Calculated properties

r²SCAN with semicore states gives an In atom (bonded to 6 O at 2.08 to 2.63 Å) in underdense amorphous InGaZnO₄ of density 5.24 g/cm³ (defect-free, melt-quenched sample 1) (remark: such values missed their lab check, which had only other elements; a learned potential made the glass; the sign means little, as η is near 1) a ¹¹⁵In quadrupolar coupling constant C_Q of 220 MHz.

LAK on r²SCAN geometries gives an In atom (bonded to 4 O and 1 H; to 6 O without the defect; 1.82 Å from the defect) at an O vacancy holding one H (charge -1; as H on metal; the missing O was bonded to 3 In and 1 Zn; nearest metals Ga at 1.6 Å, In at 1.7 Å, In at 2.4 Å, Zn at 3.0 Å and In at 3.6 Å) in amorphous indium gallium zinc oxide with an atomic ratio of In:Ga:Zn = 2:1:1 (remark: such values missed their lab check, which had only other elements; a learned potential made the glass; metals trap two of the electrons, and in HSE06 such forms are almost never as stable as charge +1) a ¹¹⁵In quadrupolar coupling constant C_Q of -136 MHz.

HSE06 on r²SCAN geometries predicts that an In atom (bonded to 6 O; 3.84 Å from the defect) at an O vacancy (charge 0; the missing O was bonded to 1 In, 1 Ga and 1 Zn; nearest metals Zn at 1.5 Å, Ga at 1.7 Å, In at 2.7 Å, Zn at 3.2 Å and Zn at 3.4 Å) in amorphous indium gallium zinc oxide with an atomic ratio of In:Ga:Zn = 5:1:6 (remark: such values missed their lab check, which had only other elements; a learned potential made the glass; it may ionize in a larger cell) has a ¹¹⁵In quadrupolar coupling constant C_Q of 113 MHz.

DFT-r2SCAN predicts that an In atom (bonded to 5 O at 2.04 to 2.20 Å) in amorphous In-Ga oxide (In:Ga = 3:1) (defect-free, quenched sample 4) (remark: such values missed their lab check, which had only other elements; a learned potential made the glass) has a ¹¹⁵In quadrupolar coupling constant C_Q of -147 MHz and an EFG asymmetry parameter η of 0.80.

LAK on r²SCAN geometries gives an In atom (bonded to 5 O at 2.05 to 2.30 Å) in amorphous In2O3 (defect-free, quenched sample 2) (remark: such values missed their lab check, which had only other elements; a learned potential made the glass) a ¹¹⁵In quadrupolar coupling constant C_Q of -117 MHz.

r²SCAN with semicore states gives an In atom (bonded to 6 O at 2.11 to 2.44 Å) in amorphous In-Ga-O with In:Ga = 2:1 (defect-free, melt-quenched sample 2) (remark: such values missed their lab check, which had only other elements; a learned potential made the glass) a ¹¹⁵In quadrupolar coupling constant C_Q of -250 MHz.

LAK on r²SCAN geometries gives an In atom (with a share of the trapped electrons; neighbours O at 2.10, 2.12, 2.13 and 2.42 Å; nearest metal In at 2.67 Å; 2.7 Å from the defect) at interstitial H (charge -1; as a hydroxyl; nearest metals Zn at 2.5 Å, Ga at 2.6 Å, Zn at 2.6 Å, Zn at 2.6 Å and In at 2.7 Å) in amorphous indium gallium zinc oxide with an atomic ratio of In:Ga:Zn = 3:1:2 (remark: such values missed their lab check, which had only other elements; a learned potential made the glass; it may ionize in a larger cell; metals trap two of the electrons, and in HSE06 such forms are almost never as stable as charge +1; includes a lasting rearrangement of the glass) a ¹¹⁵In quadrupolar coupling constant C_Q of 290 MHz and an EFG asymmetry parameter η of 0.81.

HSE06 on r²SCAN geometries gives an In atom (bonded to 5 O; 3.12 Å from the defect) at interstitial H (charge -1; as H on metal; nearest metals In at 1.7 Å, In at 3.1 Å, In at 3.2 Å, Ga at 3.4 Å and Ga at 3.5 Å) in amorphous In-Ga-Zn oxide (In:Ga:Zn = 2:2:1) (remark: such values missed their lab check, which had only other elements; a learned potential made the glass; usually not the lowest form at this charge; includes a lasting rearrangement of the glass) a ¹¹⁵In quadrupolar coupling constant C_Q of -262 MHz.